With r2SCAN, we obtain for heavily Te-doped GaAlAs₂ (P-4m2) with 3.12% substitution on the As sublattice (6.8×10²⁰ cm⁻³) (ordered alloy, periodic array of neutral dopants, at the undoped r2SCAN lattice, no spin-orbit coupling) (remark: the same calculation in HSE06 missed its lab check) a Moss–Burstein shift from rigid-band filling of the pure host to the same electron concentration of 0.374 eV, an optical effective mass of the undoped host in the rigid-band approximation at the same electron concentration of 0.329 m₀ and a bare plasma energy for the same number of electrons in the rigid bands of the undoped host of 1.69 eV.
Calculations on the reaction F* + H* → HF(g) (recombinative desorption) at the two atoms of one dimer (Ge-F and Sn-H) on Cl-terminated Ge(001)-(2×1) except at the reaction site (2.56 nm² cell) with transition-state theory on HSE06-D3(BJ)//r²SCAN+rVV10 (remark: r2SCAN+rVV10 missed its lab check on barriers) yield a log10(k/s⁻¹) at 300 °C of -1.3, a log10(k/s⁻¹) at 400 °C of 0.9 and a log10(k/s⁻¹) at 500 °C of 2.4.
With r²SCAN+rVV10, we obtain for a ferroelectric Pca2_1 HfO₂(001) film sandwiched between Ti-terminated TiN(111) electrodes under short-circuit conditions (8 cation planes thick, rock-salt TiN strained to fit the film, abrupt single-domain model, polarization counted from cubic fluorite, with 1/2 O removed and 1/2 F added for each outermost cation at its top interface, polarized toward the top interface, at the interface that the polarization points toward) (remark: not checked against measurements) a number of contacts from film O to electrode Ti, normalized by interface area of 10.2 per nm², a min. contact length (film O to electrode Ti) of 2.09 Å, a mean contact distance d(O_film–Ti_electrode) of 2.17 Å, a number of contacts from film F to electrode Ti, normalized by interface area of 3.8 per nm², a min. contact length (film F to electrode Ti) of 2.12 Å and a mean contact distance d(F_film–Ti_electrode) of 2.14 Å.
With HSE06-D3(BJ)//r²SCAN+rVV10, we obtain for the ligand transfer F* + SiHCl(CH3)2 → H* + SiFCl(CH3)2, which hands H to a top Al atom (originally bonded to 2 O and 2 F) on α-Al₂O₃(0001) slab with a fluorinated surface holding 10.2 F per nm² (1.37 nm² cell) (remark: not checked against measurements; the starting site has a lower form) a reactant adsorption energy before reaction (negative means binding) of -0.55 eV, a net reaction energy including product desorption, relative to the separated reactants of 0.27 eV, a ΔE from separated reactants to adsorbed products, prior to desorption of -0.32 eV and a product desorption energy of 0.59 eV.
Calculations on a nearest-neighbor Na_Ca–La_Ca pair in calcium fluoride (space group Fm3̄m, cubic) (in its lowest form at each charge) with HSE06 (remark: not checked against measurements) yield a relaxation volume in charge state 0 of 11.1 Å3, a (dE_f/dε_∥)_min over orientations, (001) biaxial strain, tension positive, q = 0 of -88 meV/%, a largest (most positive or least negative) strain derivative of the formation energy among defect orientations, (001) biaxial tension, q = 0 of -80 meV/%, a strain sensitivity of the defect formation energy under [110] uniaxial tensile stress, signed minimum over orientations (q = 0) of -23 meV/% and a maximum ∂E_form/∂ε over orientations, uniaxial tension along [110] with lateral relaxation, charge state 0 of -19 meV/%.
Calculations on the reaction Si3H8* → SiH3SiH2SiH2* + H* on Si-terminated C54-TiSi2(111) precovered with 3.7 N(CH3)2 per nm² (1.36 nm² cell) with harmonic transition-state theory on rev-vdW-DF2 (remark: this method missed its lab check on clean surfaces' barriers; an adsorbed state may be short-lived; it may split as it lands; the surface itself rearranges; the layer rearranges into a higher form than its reference, and a lower one may exist) yield a log10(k_f/s⁻¹) at 200 °C of 2.4, a log10(k_f/s⁻¹) at 300 °C of 3.8 and a log10(k_f/s⁻¹) at 400 °C of 4.8.
Calculations on a free-standing (011) film of 8 cation layers cut from polar orthorhombic (Pca21) HfO2 (polar axis c, 1×2 cell, with 3 × (OH⁻ added on the positive face and H⁺ added on the negative face) per 74 Å² cell) with LDA on r²SCAN+rVV10 geometries (remark: not checked against measurements; it may have no barrier to the lower form; sensitive to the arrangement of H; only metastable) yield a vacuum level (VL) offset of the +P face with respect to the −P face of 0.10 eV.
Calculations on As on Ge's site next to a vacancy of Ge in rutile GeO2 (space group P42/mnm) (charge -2, spin 1/2, about C1 symmetry, nucleus: O with 3 Ge at 1.87 to 1.91 Å, 2.67 Å from the atom with the most spin) with HSE06 yield a ¹⁷O principal hyperfine coupling constant (smallest in magnitude) of 0.07 MHz, a ¹⁷O A-tensor eigenvalue of intermediate magnitude of -0.17 MHz, a ¹⁷O A-tensor eigenvalue of largest magnitude of -10.1 MHz and a core correction A_1c to the ¹⁷O Fermi-contact hyperfine coupling of 2.37 MHz.